Calculated properties

According to r²SCAN+rVV10, Sc single atom + V_Se(top) in free-standing InSe monolayer (relaxed adsorption configuration, approached from below) has a Bader charge of Sc of 1.48 e, a Hirshfeld moment of Sc of 0.57 μB, a net spin moment of 1 μB, a shortest Sc-Se distance of 2.51 Å and a shortest Sc-In distance of 2.99 Å.

At the DFT-r2SCAN level, a defect pair of a N atom occupying an O lattice site and a vacant Sc site (NO–VSc) in bixbyite Sc2O3 (charge +2, on the Sc site with 6 O at 2.08 to 2.16 Å, atom: Sc with 5 O at 2.01 to 2.11 Å, 2.3 Å from the defect) shows a Bader charge of Sc (ground state) of 2.02 e and a change in the Bader charge of Sc (from the perfect crystal) of -0.05 e.

At the DFT-r2SCAN level, a Sc atom occupying a Hf lattice site (ScHf) in HfC (Fm-3m, No. 225) shows a Bader charge of Sc of 1.73 e, a magnetic moment of Sc of 0 μB, a relaxation volume of 0.2 Å³ and a shortest Sc-C distance of 2.34 Å.

According to DFT-r2SCAN, Sc on Zr's site in ZrSi2 (Cmcm) has a Bader charge of Sc of 1.46 e, a magnetic moment of Sc of 0 μB, a relaxation volume of -0.2 Å³ and a shortest Sc-Si distance of 2.71 Å.